Calculations on hexagonal SnGe in P6$_{3}$/mmc (at p = 6 GPa) with MS2 yield a density of states within about 0.2 eV of the Fermi level of 0.456 states/eV per atom, a mean Fermi velocity of 11.89 10⁵ m/s and an enthalpy relative to the Pmma structure of -111.3 meV/atom.